Simulation summary

| Compound | Method | Remark | Formation energy (gas-phase references: CH4, H2O, H2) [eV] |
|---|---|---|---|
| CH2C(C)C(C)CHO adsorbed on the Ru(0001) surface | optB88-vdW//rev-vdW-DF2 | the same calculation in rev-vdW-DF2 missed its lab check | 6.38 |